Computed values

Within the RPA on the spins' coupling (on r²SCAN+U's orbitals), Fe9F31 (R3) is found to have a RPA energy difference ΔE = E(AFM) − E(FM) of -100 meV per magnetic atom. cubic Co2HfGe(110) surface (#225) was studied in r2SCAN meta-GGA, where its WF equals 4.14 eV. Within r2SCAN meta-GGA, triclinic Ba2AgC (#2) is found to have a D_calc of 4.60 g cm⁻³, an E_compound − E_competing phases of 23 meV per atom, a cohesive energy (E_coh) of 3.81 eV/atom and a DOS at E_F of 0.71 per eV per atom. Within r2SCAN meta-GGA, tetragonal Pr2RuO5 (#85) (remark: 4f levels left out) is found to have a computed E_g of 1.24 eV.